DFT results

We ran DD-PBE0 on HSE06 geometries on mercury incorporated on the indium sublattice (Hg_In) in bixbyite In2O3 in Ia-3, #206 (charge 0, spin 1/2, on the In site with 6 O at a mean 2.19 Å, about C2 symmetry, nucleus: Hg with 4 O at 2.13 to 2.25 Å, part of the defect, 2.13 Å from the atom with the most spin) (remark: the isotropic part lacks core polarization) and found that its isotropic ¹⁹⁹Hg hyperfine coupling a is -2423 MHz and its axial ¹⁹⁹Hg hyperfine coupling b (A∥ = a + 2b) is -132 MHz.